Calculated properties

Crystal	Symmetry	System	Method	Result
IrNbTa2	Fm-3m	-	r2SCAN	average QTAIM atomic volume of Ta 14.4 Å³; average QTAIM atomic volume of Nb 15.7 Å³; average QTAIM atomic volume of Ir 22.1 Å³
Ag2GdYb	Fm-3m	-	r2SCAN	average QTAIM atomic volume of Gd 19.9 Å³; average QTAIM atomic volume of Yb 17.8 Å³; average QTAIM atomic volume of Ag 29.1 Å³
AlB2-type CaGa2	P6/mmm	-	r2SCAN	ω_p 4.48 eV; v_F,rms 6.14 ×10⁵ m/s; ρλ 16.4 ×10⁻¹⁶ Ω m²; lowest free-carrier plasma energy 4.34 eV; maximum Drude plasma frequency 4.56 eV; ρλ along the most favorable axis 15.9 ×10⁻¹⁶ Ω m²
O8S2Te	C2/m	-	r2SCAN+rVV10	average QTAIM atomic volume of Te 15.2 Å³; average QTAIM atomic volume of S 3.6 Å³; average QTAIM atomic volume of O 15.2 Å³
Br4Gd4Os	C2/c	Mössbauer signal from 189Os nuclei	r2SCAN+rVV10	δ(Os) relative to the ¹⁸⁹Ir source -1.62 mm/s
C4CoO4Rb	C2/c	-	r2SCAN	average QTAIM atomic volume of Rb 28.3 Å³; average QTAIM atomic volume of Co 13.4 Å³; average QTAIM atomic volume of C 13.0 Å³; average QTAIM atomic volume of O 20.2 Å³
AlCaIr2La	Imm2	-	r2SCAN	interband ε_2 at 0.5 eV 30; interband ε_2 at 0.75 eV 37; interband ε_2 at 1 eV 28; interband ε_2 at 1.25 eV 25; interband ε_2 at 1.5 eV 22; interband ε_2 at 2 eV 14
Cs2Cu3CrF12	R-3m	-	r2SCAN+U	volume per atom 15.0 Å³/atom